Calculated properties

| formula | space group | method | B0 [GPa] | measured |
|---|---|---|---|---|
| monoclinic gadolinium molybdate | - | r2SCAN | 76 | - |
| Y2Ga3Ge2 | C2/m | r2SCAN | 77 | - |
| Ca₃Al₂Si₄ | C2/m, No. 12 | r2SCAN | 60 | - |
| La₈ZnSi₂ | C2/m, No. 12 | r2SCAN | 36 | - |
| CdZnSeS | R3m | r2SCAN | 60 | - |
| TaRhPd₂ | P4/mmm, No. 123 | r2SCAN | 248 | - |
| BaIr₂Al₅ | Immm, No. 71 | r2SCAN | 50 | - |
| Ag₄AuSn | Amm2, No. 38 | r2SCAN | 95 | - |
| Rb₃Au₃Cl₈ | C2/c, No. 15 | r²SCAN+rVV10 | 20 | - |
| gadolinium oxytelluride | I4/mmm, No. 139 | r2SCAN | 82 | - |
| chromyl fluoride | P2₁/c, No. 14 | r²SCAN+rVV10 | 21 | - |
| Fe₁₃Ga₃ | Amm2, No. 38 | r2SCAN | 155 | - |
| TiIrCuZn | I4̄m2, No. 119 | r2SCAN | 191 | - |
| CaMgZn₂O₄ | I4̄2m, No. 121 | r2SCAN | 105 | - |
| Ni₂AuSi₄ | R3̄m, No. 166 | r2SCAN | 162 | - |
| TmCoC | P4₂/mmc, No. 131 | r2SCAN | 144 | - |
| BiCoSe | Pmn2₁, No. 31 | r2SCAN | 83 | - |
| Pd3Cu4Au2 | C2/m | r2SCAN | 169 | - |
| Hg-1212 (Hg1212) | - | r2SCAN | 88 | Ba2CaCu2HgO6 (Hg-1212, P4/mmm): bulk modulus = 84 GPa (optimally doped) |
| Sr3Ca12Y | P4/mmm | r2SCAN | 17 | - |
| Co3Ni | C2/m | r2SCAN | 218 | - |
| BaAg₂SnSb₂ | P3̄m1, No. 164 | r²SCAN+rVV10 | 49 | - |
| Zn₄P₆N₁₂Se | I4̄3m, No. 217 | r2SCAN | 166 | - |
| Fe3Al2Ge | P63/mmc | r2SCAN | 143 | - |
| Mg₂Ag₂Au₃ | C2/m, No. 12 | r2SCAN | 102 | - |
| Hf₆CN | P3̄1c, No. 163 | r2SCAN | 154 | - |
| PdPt₂Au | R3̄m, No. 166 | r2SCAN | 218 | - |
| Ca₂PtAu₃Al₄ | P4̄m2, No. 115 | r2SCAN | 92 | - |
| MgCu₅Ge₂ | P4/mmm, No. 123 | r2SCAN | 110 | - |
| VFe₃Ni₄ | I4/mmm, No. 139 | r2SCAN | 192 | - |
| indium diiodide | Pnna, No. 52 | r²SCAN+rVV10 | 14 | - |
| Ca₅Si₂As | I4/mcm, No. 140 | r2SCAN | 45 | - |